DFT results

Formula	Space group	Case	Functional	Remark	A_iso(⁶⁹Ga) [MHz]	Anisotropic part (A∥ − a_iso)/2 of the ⁶⁹Ga hyperfine interaction [MHz]
wurtzite GaN	P63mc	Pd on Ga's site, charge 0, spin 3/2, about C3v symmetry, nucleus: Ga with 4 N at 1.93 to 1.95 Å, 3.2 Å from the atom with the most spin, mean of 3 alike	r²SCAN on HSE06 geometries	the isotropic part lacks core polarization; in a test radical the isotropic part was over 25% off the all-electron value	-8.30	0.80
monoclinic Ga2O3	-	S_O center, charge +1, spin 1/2, on the O site with 3 Ga at a mean 1.91 Å, about C1 symmetry, nucleus: Ga with 5 O at 1.92 to 2.12 Å and 1 S at 2.32 Å, 2.32 Å from the atom with the most spin	DD-PBE0 on HSE06 geometries	this charge is never the stable one; the isotropic part lacks core polarization	-36.9	-0.50